First-principles data

* bare α-Al2O3(0001), surface Al atom (bonded to 3 O, and to F of the adsorbate; 0.2 Å above the adsorbate-free surface's top heavy atom) beside intact adsorbed hexafluorobutadiene, coverage 0.73 per nm²: HSE06 ΔSCF on r2SCAN+rVV10 geometries (remark: its lab check passed, but had no case like this) binding energy offset of the aluminum 2p3/2 photoemission peak from the substrate's own peak 0.41 eV